DFT-r2SCAN predicts that AuZn2 (Pnma, orthorhombic) has a real part of the relative permittivity at 633 nm of -14 and an optical dielectric constant (imaginary part, 633 nm) of 15.
DFT-r2SCAN predicts that Pd15CuZn4 (P4/mmm) has a real part of the relative permittivity at 633 nm of -9.4 and an optical dielectric constant (imaginary part, 633 nm) of 17.
DFT-r2SCAN predicts that TiAgZn (P4/nmm, tetragonal) has a real part of the relative permittivity at 633 nm of -6.7 and an optical dielectric constant (imaginary part, 633 nm) of 22.
DFT-r2SCAN gives TiRh4Zn3 (P4/mmm, tetragonal) a real part of the relative permittivity at 633 nm of 7.2 and an optical dielectric constant (imaginary part, 633 nm) of 25.
DFT-r2SCAN predicts that La2Ni4ZnSn3 (P-4m2, tetragonal) has a real part of the relative permittivity at 633 nm of -3.0 and an optical dielectric constant (imaginary part, 633 nm) of 13.
DFT-r2SCAN gives La2ScHfAs4 (P2/m) a real part of the relative permittivity at 633 nm of 12 and an optical dielectric constant (imaginary part, 633 nm) of 11.
r2SCAN+rVV10 gives Sr2GeAsP (P2_1/m, monoclinic) a real part of the relative permittivity at 633 nm of 5.8 and an optical dielectric constant (imaginary part, 633 nm) of 4.6.
DFT-r2SCAN predicts that La2Ag6Al3 (P-62m, hexagonal) has a real part of the relative permittivity at 633 nm of -12 and an optical dielectric constant (imaginary part, 633 nm) of 15.
DFT-r2SCAN predicts that MgRuSn (I4mm, tetragonal) has a real part of the relative permittivity at 633 nm of 31 and an optical dielectric constant (imaginary part, 633 nm) of 25.
DFT-r2SCAN predicts that Ti4AsTe5 (C2/m, monoclinic) has a real part of the relative permittivity at 633 nm of 2.3 and an optical dielectric constant (imaginary part, 633 nm) of 11.
DFT-r2SCAN predicts that TaPd2Pt8 (C2/m, monoclinic) has a real part of the relative permittivity at 633 nm of -17 and an optical dielectric constant (imaginary part, 633 nm) of 27.
DFT-r2SCAN gives ScZr4Se8 (R-3m, rhombohedral) a real part of the relative permittivity at 633 nm of 9.7 and an optical dielectric constant (imaginary part, 633 nm) of 6.2.
r2SCAN+rVV10 gives LaMg2Sb2 (P-3m1, trigonal) a real part of the relative permittivity at 633 nm of 11 and an optical dielectric constant (imaginary part, 633 nm) of 4.6.
DFT-r2SCAN gives Pd2GaBi (Pmmn, orthorhombic) a real part of the relative permittivity at 633 nm of -9.3 and an optical dielectric constant (imaginary part, 633 nm) of 18.
DFT-r2SCAN predicts that Zr2MnPt (P4/mmm) has a real part of the relative permittivity at 633 nm of -7.8 and an optical dielectric constant (imaginary part, 633 nm) of 17.
DFT-r2SCAN predicts that Ca2In6Sn (P-3m1, trigonal) has a real part of the relative permittivity at 633 nm of -13 and an optical dielectric constant (imaginary part, 633 nm) of 21.
DFT-r2SCAN gives Y2RhAuC (P4/mmm, tetragonal) a real part of the relative permittivity at 633 nm of 1.9 and an optical dielectric constant (imaginary part, 633 nm) of 14.
r2SCAN+rVV10 predicts that AgBi (P63/mmc) has a real part of the relative permittivity at 633 nm of -13 and an optical dielectric constant (imaginary part, 633 nm) of 9.7.
DFT-r2SCAN gives Sr2TmReO6 (Fm-3m, cubic) a real part of the relative permittivity at 633 nm of 3.5 and an optical dielectric constant (imaginary part, 633 nm) of 0.06.
DFT-r2SCAN predicts that Sr2Ir3AgGe4 (P-4m2, tetragonal) has a real part of the relative permittivity at 633 nm of -8.0 and an optical dielectric constant (imaginary part, 633 nm) of 10.
DFT-r2SCAN gives La2Ir3PdGe4 (P-4m2) a real part of the relative permittivity at 633 nm of -2.8 and an optical dielectric constant (imaginary part, 633 nm) of 12.
DFT-r2SCAN gives SrMg9Pd3 (C2/m, monoclinic) a real part of the relative permittivity at 633 nm of -15 and an optical dielectric constant (imaginary part, 633 nm) of 8.3.
DFT-r2SCAN predicts that Ca4RhP (P4/mmm, tetragonal) has a real part of the relative permittivity at 633 nm of 6.9 and an optical dielectric constant (imaginary part, 633 nm) of 10.
DFT-r2SCAN gives LiCeGe2 (Pnma, orthorhombic) a real part of the relative permittivity at 633 nm of 11 and an optical dielectric constant (imaginary part, 633 nm) of 16.